DFT results

β-Si3N4(0001) terminated with 6.0 NH2/nm² and 6.0 NH/nm², etch step (*N)2(*NH)Si(NH2) + HF(g) → (*N)2(*NH)SiF + NH3(g) (HF replacing NH2, with a neighbouring group of the surface as the proton's relay), 1.50 nm² slab cell | ωB97M-V//r²SCAN+rVV10 with a CCSD(T) cluster correction (remark: r2SCAN+rVV10 missed its lab check on barriers; a higher saddle may lie on the way; the saddle covers only a later part of the step) | activation barrier (from the adsorbed state) 1.67 eV | transition-state energy (relative to the separated reactants) 1.04 eV
amorphous SiO2 with 4.1 OH per nm², reaction O-H* + SiMe3(NC4H8) → O-SiMe3* + pyrrolidine (first ligand exchange), 1.45 nm² cell | RPBE//r²SCAN+rVV10 (remark: r2SCAN+rVV10 missed its lab check on barriers; a barrierless path may exist; one patch of a glass that a learned potential made; the saddle covers only part of the step) | activation barrier (from an intermediate) 0.88 eV | transition-state energy (relative to the separated reactants) 0.73 eV | reverse barrier (from the adsorbed products) 1.53 eV | overall barrier (largest rise from any state to a later one, desorption included) 0.88 eV
stepped Si(001)-(2×1) with rebonded SB steps, H-terminated except at the reaction site, reaction SiH3Cl(g) → SiH3* + Cl* (dissociative adsorption) at two neighbouring rebonded atoms at a step's foot (bare Si and bare Si), in-plane supercell area 4.73 nm² | rev-vdW-DF2//r²SCAN+rVV10 (remark: r2SCAN+rVV10 missed its lab check on barriers) | activation barrier (from the adsorbed state) -0.01 eV | transition-state energy (relative to the separated reactants) -0.32 eV | reverse barrier 2.25 eV | overall barrier (largest rise from any state to a later one) 0.00 eV
Cl/Si0.5Ge0.5(100)-(2×1) (two Cl per dimer, one on each atom), reaction Cl* + Si2H6 → SiH3* + SiH3Cl, in-plane cell area 1.22 nm² | r²SCAN+rVV10 (remark: this method missed its lab check on barriers; a lower, reacted state exists; one random arrangement of the alloy) | activation barrier (from the adsorbed state) 1.76 eV